Simulation summary

(100) TaPd₁₂In₃ surface (Cmmm) | DFT (r2SCAN) | surface energy σ 1.6 J/m²
Sc5Rh2Ga4 (Pbam), (230) surface | DFT (r2SCAN) | surface energy σ 1.6 J/m²
(0001) Pt₂Cu surface (P3̄m1) | DFT (r2SCAN) | surface energy σ 1.1 J/m²
(130) In₂Te₂S surface (Imm2) | DFT (r2SCAN) | surface energy σ 0.3 J/m²
(101̄1) Sc₂Pd₃Ag₃ surface (P6₃/mmc) | DFT (r2SCAN) | surface energy σ 1.3 J/m²
(010) BaZnGeS₄ surface (I222) | DFT (r2SCAN) | surface energy σ 0.3 J/m²
(100) Ba₂Nb₅O₉ surface (P4/mmm) | DFT (r2SCAN) | surface energy σ 1.3 J/m²
(101̄2) In₂Bi surface (P6₃/mmc) | r2SCAN+rVV10 | surface energy σ 0.5 J/m²
Li2MnSiO4 (Pmn21), (120) surface | r2SCAN+U | surface energy σ 0.8 J/m²
(102) Ca₂Ni₃Ge₂ surface (Pmma), treated as non-magnetic | DFT (r2SCAN) (remark: perhaps lowered by a distortion) | surface energy σ 1.2 J/m²
ThNi2Si2 (P4/nmm), (112) surface, no spin | DFT (r2SCAN) | surface energy σ 1.7 J/m²
(121) Sc₃BO₆ surface (Pnma) | r2SCAN+rVV10 | surface energy σ 1.6 J/m²
(112) BaGaBi₂ surface (I4/mmm) | r2SCAN+rVV10 | surface energy σ 0.5 J/m²
(101̄1) LuAl₃C₃ surface (P6₃/mmc) | r2SCAN+rVV10 (remark: may be polar) | surface energy σ 2.4 J/m²
(201̄) Mg₁₆Ga₈SbP₇N₃₂ surface (Cm) | DFT (r2SCAN) (remark: may be polar) | surface energy σ 2.2 J/m²
(001) Cs₂SeS surface (P2₁/c) | DFT (r2SCAN) | surface energy σ 0.2 J/m²
(100) UCo₃Si₂ surface (C2/m) | DFT (PBEsol) | surface energy σ 2.2 J/m²
SrLa17Sc6O36 (P1), (-111) surface | DFT (r2SCAN) | surface energy σ 1.0 J/m²
HfTa11Si24 (C2), (10-1) surface | DFT (r2SCAN) | surface energy σ 2.4 J/m²
CdGaAl3Sb4Se (R3m), (11-23) surface | r2SCAN+rVV10 (remark: may be polar) | surface energy σ 0.8 J/m²
(101̄3) CaHf₂N₃ surface (P3̄m1) | DFT (r2SCAN) | surface energy σ 1.6 J/m²
(312̄) HfTi₃N surface (C2/m) | DFT (r2SCAN) | surface energy σ 2.1 J/m²
HfZr2Mn8Al (P3m1), (11-20) surface | DFT (r2SCAN) | surface energy σ 1.8 J/m²
(011̄1) alpha-B₂O₃ surface | DFT (r2SCAN) | surface energy σ 0.4 J/m²; vs observed: B2O3 (phase not stated): mean surface energy 0.096 J/m² (solid)